Computed values

At the PBEsol level, the (110) surface of NaAgC2 (P4/mmm) (13.1 Å film) shows a computed band-gap energy of 1.23 eV. According to HISS, a sheet of HfTaSe2Te2 (C2/m) (1 layer) has a computed band-gap energy of 0.00 eV. At the HSE06 level, the In3Te (001) surface (Pnma) (9.7-Å-thick slab) shows a computed band-gap energy of 0.00 eV. According to HSE06, the GeLaRh (100) surface (I4_1md) (8.7-Å-thick slab) has a computed band-gap energy of 0.00 eV. According to r2SCAN, GeNi3Pt2Si3 (Amm2) has a computed band-gap energy of 0.00 eV. At the r2SCAN level, Hf3N (R-3c) shows a computed band-gap energy of 0.00 eV. According to HSE06, the BaP2Pt2Y (11-20) surface (P-3m1) (6.2-Å-thick slab) has a computed band-gap energy of 0.00 eV. According to HSE06, the (111) surface of PaO2 (Fm-3m) (12.5 Å film) has a computed band-gap energy of 0.00 eV. At the DD-RSH-CAM level, Ge2O12SiZn6 (P1) shows a computed band-gap energy of 6.52 eV. At the PBEsol level, a thin film exposing the (010) face of AlIrLa (thickness ≈ 8 Å, indices referred to the ordered cell) shows a computed band-gap energy of 0.00 eV. According to PBEsol, the (100) surface of Ti2NiAl (I4/mmm) (6.2 Å film) has a computed band-gap energy of 0.00 eV. At the HLE16 level, ordered GeGaBiSe0.5S0.5 (Pm) shows a computed band-gap energy of 0.45 eV. According to HSE06, the ordered In0.8Ga0.2As0.6Sb0.4 (010) surface (Cm) (4.4-Å-thick slab) has a computed band-gap energy of 1.90 eV. According to GW (G₀W₀@PBEsol), SeSr3Te2 (Immm) has a computed band-gap energy of 2.84 eV. At the LDA level, the ordered Cd0.2Hg0.6Zn0.2Se (100) surface (Imm2) (8.5-Å-thick slab) shows a computed band-gap energy of 0.75 eV. At the HISS level, the (100) surface of U2Fe2Sn (P4/mbm) (10.8 Å film) shows a computed band-gap energy of 0.00 eV.